PBEsol ΔSCF on r2SCAN geometries gives a F-for-O substitution (F$_\text{O}$) in C-type Sc$_{2}$O$_{3}$ (charge +1, atom: Sc with 5 O at 2.03 to 2.14 Å and 1 F at 2.25 Å, 2.3 Å from the defect) (remark: such values missed their lab check, which had only other elements) a core-level Sc 2p binding-energy shift (relative to the same site in the perfect crystal) of 0.44 eV and a core-level Sc 2p binding-energy shift (relative to the mean over Sc's sites in the perfect crystal) of 0.42 eV.